First-principles data

Q: What does DFT-PBEsol give for a (010) slab of Pb6SSe2Te3 (C2/m) (13.2 Å thick)?
A: The E_vac − E_CBM is 4.0 eV.

Task: estimate the DFT-PBE result for the (010) surface of SnSi3 (Fmm2) (4.8 Å film, hydrogen-capped).
Answer: theoretical minimum direct band gap 1.863 eV